Computed values

r2SCAN+rVV10 predicts that bulk rock salt (Fm-3m) GaN (remark: not checked against measurements) has a volume per cation of 18.76 Å³ and a total energy minus that of bulk wurtzite (B4, P63mc) of 867.8 meV per cation.